compound & symmetry & method & result \\
\hline
Rb2KNaI4 & P2/m & r2SCAN+rVV10 & zz component of the K electric-field-gradient tensor in its principal axis system 0.48 ×10²¹ V/m²; K-site field-gradient asymmetry parameter 0.68; K quadrupolar coupling constant C$_Q$ (absolute value) 0.695 MHz; highest zero-field quadrupole resonance frequency of the K nuclei 0.373 MHz; zz component of the Na electric-field-gradient tensor in its principal axis system 0.113 ×10²¹ V/m²; Na-site field-gradient asymmetry parameter 0.14 \\
K3PrBi2Se6 & C2/m & r2SCAN+rVV10 & zz component of the Bi electric-field-gradient tensor in its principal axis system -2.26 ×10²¹ V/m²; Bi-site field-gradient asymmetry parameter 0.00; Bi quadrupolar coupling constant C$_Q$ (absolute value) 23.0 MHz; highest zero-field quadrupole resonance frequency of the Bi nuclei 3.84 MHz \\